crystal, space group, case, theory, remark, result
AlPO4, Cmcm, "neutral P vacancy, 48-atom cell", mTASK, -, total spin magnetic moment of the cell 5 Bohr magnetons; maximum atom-resolved spin moment 1.238 Bohr magnetons
hexagonal WO3, #191, "Ag(W), 16.7% Ag-doped", SCAN+rVV10, "doubtful: the moment doesn't fit the electron count, so bands are partly filled on this k-mesh", total spin magnetic moment of the cell 1.222 Bohr magnetons; maximum atom-resolved spin moment 0.116 Bohr magnetons
TiS3, P21/m, "Cr substituting for Ti, 1 in 8", PBEsol+SOC, -, total spin magnetic moment of the cell 2 Bohr magnetons; maximum atom-resolved spin moment 2.102 Bohr magnetons; magnitude of the largest atomic orbital magnetic moment 0.019 Bohr magnetons
Cd3HgZn3S7, #160, "neutral v(Cd) (site 2 of 3), periodic cell with 42 atoms", PBEsol, "doubtful: the moment doesn't fit the electron count, so bands are partly filled on this k-mesh", total spin magnetic moment of the cell 0.962 Bohr magnetons; maximum atom-resolved spin moment 0.133 Bohr magnetons
MgO2, #205, "Pd(Mg), substitution level 1/16", AM05, -, total spin magnetic moment of the cell 1.998 Bohr magnetons; maximum atom-resolved spin moment 1.174 Bohr magnetons
YScIn2N4, P2/m, "neutral In vacancy (site 1 of 2), 32-atom cell", r2SCAN, -, total spin magnetic moment of the cell 3 Bohr magnetons; maximum atom-resolved spin moment 0.389 Bohr magnetons
Cs2PoBr6, #225, "Al(Po), substitution level 1/4", LDA, doubtful, total spin magnetic moment of the cell 0.000 Bohr magnetons; maximum atom-resolved spin moment 0.000 Bohr magnetons
wurtzite BeO, P63mc, "Si substituting for O, 1 in 24", r2SCAN, -, total spin magnetic moment of the cell 1.999 Bohr magnetons; maximum atom-resolved spin moment 0.535 Bohr magnetons
In4Ga4Se7Te, #6, "Pb(In) (site 1 of 4), 12.5% Pb-doped", MS-PBEl, doubtful, total spin magnetic moment of the cell 0.185 Bohr magnetons; maximum atom-resolved spin moment 0.032 Bohr magnetons
MgSeO4, #62, "Au(Mg), substitution level 1/8", r2SCAN+D3(BJ)-ATM, -, total spin magnetic moment of the cell 1 Bohr magnetons; maximum atom-resolved spin moment 0.567 Bohr magnetons
Cu2ZnSiS4, #31, "Ni(Zn), substitution level 1/4", r2SCAN, -, total spin magnetic moment of the cell 2 Bohr magnetons; maximum atom-resolved spin moment 1.288 Bohr magnetons
wurtzite GaP, #186, "Co(Ga), substitution level 1/18", RS-DDH, -, total spin magnetic moment of the cell 2 Bohr magnetons; maximum atom-resolved spin moment 1.942 Bohr magnetons
akimotoite (MgSiO3), #148, "As(Mg), substitution level 1/8", PBEsol, -, total spin magnetic moment of the cell 1 Bohr magnetons; maximum atom-resolved spin moment 0.314 Bohr magnetons
YMnC2, #194, "neutral v(C), periodic cell with 32 atoms", r2SCAN+rVV10, doubtful, total spin magnetic moment of the cell 22.53 Bohr magnetons
SrMg2H6, #123, "neutral v(H) (site 3 of 3), periodic cell with 72 atoms", mBJ, -, total spin magnetic moment of the cell 1 Bohr magnetons; maximum atom-resolved spin moment 0.034 Bohr magnetons
Y2CoS2Te2O14, #2, "Hf(Y), substitution level 1/4", PBEsol, -, total spin magnetic moment of the cell 5 Bohr magnetons; maximum atom-resolved spin moment 2.364 Bohr magnetons
Cs2PoCl2Br4, #139, "S(Br), substitution level 1/16", r2SCAN+rVV10, -, total spin magnetic moment of the cell 1 Bohr magnetons; maximum atom-resolved spin moment 0.693 Bohr magnetons
ceria (CeO2), -, "K(Ce), substitution level 1/8", r2SCAN, -, total spin magnetic moment of the cell 3.002 Bohr magnetons; maximum atom-resolved spin moment 0.226 Bohr magnetons
GaAl2Te3, #12, "Cd(Al) (next to 1 Al and 3 Te), substitution level 1/12", r2SCAN, "doubtful: the moment doesn't fit the electron count, so bands are partly filled on this k-mesh", total spin magnetic moment of the cell 0.750 Bohr magnetons; maximum atom-resolved spin moment 0.146 Bohr magnetons
RbZn2BO3Br2, #155, "S(Br), substitution level 1/8", LDA, -, total spin magnetic moment of the cell 1 Bohr magnetons; maximum atom-resolved spin moment 0.903 Bohr magnetons
Ba2MgF6, #164, "O(F), substitution level 1/18", r2SCAN+rVV10, -, total spin magnetic moment of the cell 1 Bohr magnetons; maximum atom-resolved spin moment 0.847 Bohr magnetons
Ba2SeTe, P4/mmm, "neutral Ba vacancy (next to 4 Se and 2 Te), 32-atom cell", r2SCAN+rVV10, "doubtful: the moment doesn't fit the electron count, so bands are partly filled on this k-mesh", total spin magnetic moment of the cell 1.787 Bohr magnetons; maximum atom-resolved spin moment 0.253 Bohr magnetons
MgMnAu14, #123, "neutral O(i), periodic cell with 32 atoms", HSE06, doubtful, total spin magnetic moment of the cell 9.617 Bohr magnetons
HgCN2, #14, "As(C), substitution level 1/8", r2SCAN+rVV10, -, total spin magnetic moment of the cell 1 Bohr magnetons; maximum atom-resolved spin moment 0.319 Bohr magnetons